Calculated properties

SrCu2O2 [I41/amd] was studied in HSEsol, where its E_form equals -1.49 eV atom⁻¹.
Rb2Zn3SiAs4 [Ibam] was studied in r²SCAN+rVV10, where its E_form equals -0.47 eV atom⁻¹.
Within r²SCAN+rVV10, Zn2Sn2SbP3 [C2] is found to have an E_form of -0.19 eV atom⁻¹.
Tl2SnTe3 [Pnma] was studied in r²SCAN+rVV10, where its E_form equals -0.32 eV atom⁻¹.